{"compound": "Sr2Ir4InSb3", "space_group": "P-4m2", "method": "r2SCAN", "volume-normalised absorption cross-section of a small spherical particle in water over 400–700 nm [μm²/μm³]": 23, "volume-normalised absorption cross-section of a small spherical particle in water over 700–1350 nm [μm²/μm³]": 6.0}
{"compound": "Rb2AgTaTe4", "space_group": "Fddd", "method": "r²SCAN+rVV10", "average volume per atom [Å^3/atom]": 37.5}
{"compound": "Y4TeSe3", "space_group": "P63/mmc", "method": "r²SCAN+rVV10", "spectral width of the indefinite-permittivity range [eV]": 0.00, "average interband ε₂ between 800 and 2500 nm": 35}
{"compound": "Ag(NO3)2", "space_group": "P21/c", "method": "r²SCAN+rVV10", "hole band mass in a direction inclined at 3° to [001] [m0]": 2.0, "hole mass along the b-axis [m0]": 2.8, "hole effective mass at 3° from the normal to the bc plane [m0]": 15}
{"compound": "MgSn2Te3", "space_group": "Fddd", "method": "r²SCAN+rVV10", "m*_DOS (electrons) [m0]": 0.42, "effective conduction band density of states (300 K) [per cm³]": 6.7e+18, "energy separation between the two lowest conduction bands [eV]": 0.10, "valence-band hole effective mass [m0]": 0.32, "valence-band density-of-states effective mass [m0]": 0.88, "valence band effective density of states N_v at room temperature [per cm³]": 2.1e+19}
{"compound": "Mo2RuSi", "space_group": "Immm", "method": "r2SCAN", "CIELAB lightness L*": 80, "CIELAB red-green coordinate a*": 0.00, "yellowness (b*)": -1, "CIELAB chroma C*": 1}
{"compound": "C4H6Ag2Mo4N6O13", "space_group": "P-1", "method": "r²SCAN+rVV10", "C11 [GPa]": 63.9, "C12 [GPa]": 24.5, "C13 [GPa]": 34.8, "C22 [GPa]": 76.0, "C23 [GPa]": 32.5, "C33 [GPa]": 72.7}
{"compound": "C8H11N4NaO8", "space_group": "P-1", "method": "r²SCAN+rVV10", "shear modulus [GPa]": 8.8, "Young modulus [GPa]": 23.5, "Poisson's ratio": 0.34, "mass density [g/cc]": 1.81, "B [GPa]": 22.8, "universal elastic anisotropy (A_U)": 4.8}
{"compound": "BiFe2PaO8", "space_group": "I-4m2", "method": "r²SCAN+U", "N(E_F) with SOC [per eV per atom]": 0.06}
{"compound": "Cu2Mg2(PO4)2(OH)2·5H2O", "space_group": "C2/c", "method": "r²SCAN+rVV10", "heat of formation [eV/atom]": -1.63}
{"compound": "CsAg3Cl6", "space_group": "P1", "method": "r²SCAN+rVV10", "N_4d(E_F) of Ag in states/(eV·Ag atom)": 0.11, "N_3p(E_F) of Cl in states/(eV·Cl atom)": 0.091}
{"compound": "YZr2Ir2In3", "space_group": "Amm2", "method": "r2SCAN", "Zr–Ir nearest-neighbor distance [Å]": 2.77, "Ir–In nearest-neighbor distance [Å]": 2.88, "Y–Ir nearest-neighbor distance [Å]": 2.92, "smallest indium–indium separation d_min [Å]": 3.00}
{"compound": "CaVSi4O10", "space_group": "P4/ncc", "method": "r²SCAN+U", "average net Bader charge per Ca atom [e]": 1.66, "average net Bader charge per V atom [e]": 1.54, "average net Bader charge per Si atom [e]": 3.35, "average net Bader charge per O atom [e]": -1.66}
{"compound": "Hf2Ti3Si4", "space_group": "P21/c", "method": "r2SCAN", "smallest silicon–silicon separation d_min [Å]": 2.40, "Ti–Si nearest-neighbor distance [Å]": 2.50, "Hf–Si nearest-neighbor distance [Å]": 2.70}
{"compound": "NbVW4Mo2", "space_group": "P-4m2", "method": "r2SCAN", "unscreened free-electron (Drude) plasma energy [eV]": 6.98, "lowest bulk plasmon energy [eV]": 10.88, "plasmonic FOM (−Re ε/Im ε) at 633 nm": 0.06, "absorptance averaged over the solar spectrum in the opaque limit [%]": 36, "VLT (10 nm film) [%]": 18, "spectral width of the indefinite-permittivity range [eV]": 0.00}
{"compound": "Na2LiSbCl6", "space_group": "R3", "method": "HSE06", "calculated band gap [eV]": 4.29}
{"compound": "Ti6In2N", "space_group": "P-3m1", "method": "r2SCAN", "logarithmic derivative of the magnetic moment with respect to volume": 2.87, "B [GPa]": 118}
{"compound": "Mg16InAl12", "space_group": "I-43m", "method": "r2SCAN", "N_5s(E_F) of In in states/(eV·In atom)": 0.092, "N_5p(E_F) of In in states/(eV·In atom)": 0.31, "N_3p(E_F) of Al in states/(eV·Al atom)": 0.28}
{"compound": "ZrHTeBr", "space_group": "R3m", "method": "r²SCAN+rVV10", "E_above_hull [meV atom⁻¹]": 0.0, "E_coh [eV/atom]": 4.21, "mass density [g/cc]": 5.87, "formation energy with SOC [eV/atom]": -1.133}
{"compound": "Sc2MgRh4Al", "space_group": "P4/mmm", "method": "r2SCAN", "principal component of the electric field gradient at the magnesium site [×10²¹ V/m²]": 0.09, "Mg-site field-gradient asymmetry parameter": 0.00, "absolute value of the nuclear quadrupole coupling constant of magnesium [MHz]": 0.431, "position of the highest-frequency peak in the magnesium NQR spectrum [MHz]": 0.129, "principal component of the electric field gradient at the rhodium site [×10²¹ V/m²]": -1.11, "Rh-site field-gradient asymmetry parameter": 0.87}
{"compound": "Ag4ZnGa3", "space_group": "Immm", "method": "r2SCAN", "imaginary dielectric function ε_2 (interband only) at 0.5 eV": 82, "imaginary dielectric function ε_2 (interband only) at 0.75 eV": 68, "imaginary dielectric function ε_2 (interband only) at 1 eV": 60, "imaginary dielectric function ε_2 (interband only) at 1.25 eV": 40, "imaginary dielectric function ε_2 (interband only) at 1.5 eV": 38, "imaginary dielectric function ε_2 (interband only) at 2 eV": 19}
{"compound": "V12RhSn3", "space_group": "Pmmm", "method": "r2SCAN", "N_3d(E_F) of V in states/(eV·V atom)": 1.03, "N_4d(E_F) of Rh in states/(eV·Rh atom)": 0.36, "N_5s(E_F) of Sn in states/(eV·Sn atom)": 0.014, "N_5p(E_F) of Sn in states/(eV·Sn atom)": 0.14}
{"compound": "BaSrCu2", "space_group": "P63mc", "method": "r²SCAN+rVV10", "bulk modulus K [GPa]": 23}
{"compound": "La4Mg3Sn", "space_group": "R-3m", "system": "119Sn Mössbauer spectrum", "method": "r2SCAN", "Sn Mössbauer isomer shift with respect to CaSnO3 or SnO2 [mm/s]": 1.94, "nuclear quadrupole splitting of Sn [mm/s]": 0.10, "principal component of the electric field gradient at the tin site [×10²¹ V/m²]": -1.24, "Sn-site field-gradient asymmetry parameter": 0.00}